{"formula": "gaseous SeMe(CF3)", "case": "name: methyl(trifluoromethyl)selenium", "xc": "G0W0@ωB97X-D3(BJ)//ωB97X-D3(BJ)", "remark": "not checked against measurements", "EB of occupied level 11 (numbered from the HOMO, degenerate levels grouped) [eV]": 20.3, "EB of occupied level 12 (numbered from the HOMO, degenerate levels grouped) [eV]": 21.7, "EB of occupied level 13 (numbered from the HOMO, degenerate levels grouped) [eV]": 23.5, "EB of occupied level 14 (numbered from the HOMO, degenerate levels grouped) [eV]": 25.1, "EB of occupied level 15 (numbered from the HOMO, degenerate levels grouped) [eV]": 38.3, "EB of occupied level 16 (numbered from the HOMO, degenerate levels grouped) [eV]": 41.0}